Compound	Space group	Functional	Energy of formation [eV/atom]
MoMn2O6	P-1	r2SCAN+U	-1.9